Calculated properties

hydroxylated monoclinic HfO2(-111), with 2.3 terminal OH and 2.3 bridging OH per nm², Si atom (bonded to 4 Cl, and to O of the surface) of intact adsorbed SiCl4, coverage 0.76 per nm² / PBEsol ΔSCF on r²SCAN+rVV10 geometries (remark: not checked against measurements; at best metastable, as a reacted form is lower) / ΔE_B(Si 2p3/2) relative to Si bound to 4 Cl in SiCl4(g): -1.40 eV
Σ39 (111) twist grain boundary in fcc Rh / PBEsol + Landauer transport (remark: the same calculation in r2SCAN missed its lab check) / Sharvin-corrected specific resistance: 0.297 fΩ m² / ⟨R⟩, average electron reflection probability: 39.5 % / G/A (Landauer): 1.329 ×10¹⁵ S/m²
dissociation of adsorbed SiN into adsorbed N and adsorbed Si on the Si-terminated TaSi2(10-12) surface / RPBE//rev-vdW-DF2 (remark: not checked against measurements; the surface itself rearranges) / reaction energy relative to isolated adsorbed species, without coadsorbate interactions: 0.17 eV
thermal ALD of ruthenium films on Ru(0001) from Ru(CH2CHCHCH2)(CO)3, with CH3CH2OH as the second reactant, doses: 10 Pa for 2 s then 100 Pa for 10 s, with 5 s purges / a mean-field microkinetic model on r²SCAN+rVV10//rev-vdW-DF2 (worse than guessing on published processes) (remark: this model missed its lab check; the precursor already loosens a ligand as it lands; the model has no sink for the precursor's carbon, so any that stays limits growth; no growth of Ru, with solid C favoured; that may be false, as this functional puts deposition too far uphill) / net number of Ru atoms deposited per unit area per cycle at 200 °C: 0.00 atoms/nm² / net number of Ru atoms deposited per unit area per cycle at 300 °C: 0.00 atoms/nm² / net number of Ru atoms deposited per unit area per cycle at 400 °C: 0.00 atoms/nm²
aqueous cleavage of the Si-O bond of SiF-O at a corner of the cage Si4O6, whose other corners bear H (a cluster model of SiO2) by acid hydrolysis with H3O⁺, 3 additional explicit water molecules, 1 M etchant, associative pathway, not the lowest path found / ωB97M-V/C-PCM//B3LYP-D4 (remark: this method missed its lab check; probably too high, as the hydronium must stay beside the bond) / largest free energy barrier at 25 °C measured from the reactants or any preceding minimum: 76.7 kJ mol⁻¹
amorphous In-Ga-Zn oxide (In:Ga:Zn = 1:3:2), O atom (bonded to 2 Ga and 1 Zn; 2.90 Å from the defect) at interstitial H (charge +1; as a hydroxyl; nearest metals Ga at 2.3 Å, Zn at 2.4 Å, Ga at 3.3 Å, Zn at 3.3 Å and Zn at 3.4 Å) / HSE06 on r²SCAN geometries (remark: such values missed their lab check; a learned potential made the glass) / ¹⁷O quadrupole coupling constant (C_Q): 6.47 MHz
AlN with an amorphous structure, reaction Al-N + H2 → Al-H + H-N of one molecule with one Al-N bond, single representative site, r(Al–N) = 1.9 Å, 4 N on the attacked Al, 4 Al on the leaving N, angles to the bond 112°/116°/121° / transition-state theory on r²SCAN+rVV10 (remark: not checked against measurements; a learned potential made the glass; may be several orders of magnitude too high; the search is unsure in glasses with a metal; the attacked bond doesn't fully break; no tunnelling or back reaction) / log10(k/s⁻¹) at 25 °C, with the molecule already next to the bond: -6.2 / log₁₀ of the pseudo-first-order rate constant per bond in s⁻¹, in equilibrium with gas at 1 bar and 25 °C: -34.4
single oxygen vacancy near the interface between (100)-oriented orthorhombic Hf0.5Zr0.5O2 and the amorphous SiO2 beneath it, 1.8 Å into the amorphous SiO2 from interface 1, total charge 0, reaction: Si-Si + H2 → Si-H + H-Si / RPBE (remark: one path at one site in one model; not checked against measurements) / activation barrier in the forward direction: 2.45 eV
a Si dangling bond (backed by three C) near the interface of SiO2 on the polar faces of 4H-SiC (model 3), 0.6 Å into the 4H-SiC from interface 1, the Si face, (0001), of 4H-SiC against SiO2, total charge 0, reaction: Si• + H2 → Si-H + H / LC-ωPBE + transition-state theory with a kT/h prefactor (remark: one path at one site in one model; the released atom ends up bonded, not free; the same calculation in HSE06 missed its lab check) / log10(k_rev/s⁻¹) with zero-point energy correction at 125 °C: -19.6 / log10(k_rev/s⁻¹) with zero-point energy correction at 400 °C: -6.1
tBuCOOH adsorbed on amorphous SiO2 with 4.1 Si-CH3 per nm², coverage 0.69 per nm², reacted: C6H13O2 (with CH3 from the surface, on Si) / ωB97M-V//r²SCAN+rVV10 (remark: not checked against measurements; one small patch, and a learned potential made the glass; other products may be lower) / E_ads for reactive adsorption from the gas phase (negative if exothermic): -1.20 eV
gaseous GaMe(SH), name: methyl(sulfanyl)gallium / PBE0-D3(BJ)//ωB97X-D3(BJ) (remark: not checked against measurements) / IP_vert: 7.65 eV / adiabatic ionisation energy: 6.62 eV / vertical electron affinity EA_v: 1.08 eV / AEA: 1.57 eV / anion vertical detachment energy: 1.90 eV
3C-GaP, copper interstitial defect / HSE06 / shortest Cu–P bond length, q = +1: 2.37 Å / shortest Cu–P bond length, q = 0: 2.38 Å